Calculated properties

compound & space group & system & functional & remark & result \\
\hline
SrCa$_{2}$Zn$_{4}$ & Immm & - & LDA & - & volume 23.5 Å³ per atom \\
Ho$_{2}$Ta$_{2}$C$_{3}$ & C2/m & (20$\bar{1}$) facet & r²SCAN & - & work function 2.85 eV \\
Rb$_{2}$As$_{3}$ & Fmmm & - & HSE06 & - & static relative permittivity 8.3 \\
ZnIn$_{4}$P$_{4}$S & R3m & - & r²SCAN & - & E$_{f}$ -0.46 eV atom⁻¹ \\
CsNbS$_{5}$ & P2$_{1}$/c & (100) facet & r²SCAN & - & γ$_{surf}$ 0.11 J m-2 \\
hR24-WB$_{3}$ & - & - & r²SCAN & - & K$_{0}$ 300 GPa \\
Pb$_{2}$As$_{3}$O$_{6}$Br & P2$_{1}$/m & - & r²SCAN+rVV10 & - & total magnetic moment per atom 0.00 μB/atom \\
LaHfSbO$_{6}$ & P312 & - & r²SCAN & without LO-TO splitting & highest Γ-point phonon frequency 660 cm⁻¹ \\